Simulation summary

* zinc-blende CdS (F-43m), at 3 GPa: PW91 (remark: doubtful: it includes the strain energy of another functional's geometry) enthalpy referenced to the hexagonal wurtzite (WZ) structure 1.94 meV atom⁻¹
* zincblende MgTe, at 3 GPa: r2SCAN+SOC enthalpy referenced to the hexagonal wurtzite (WZ) structure 0.380 meV atom⁻¹
* SiGe (P6_3/mmc), at 2 GPa: PET-OMat-S (machine-learned potential) enthalpy referenced to the hexagonal wurtzite (WZ) structure 313.8 meV atom⁻¹
* AlN (P-6m2), at 3 GPa: DFT (r2SCAN) enthalpy referenced to the hexagonal wurtzite (WZ) structure 854.1 meV atom⁻¹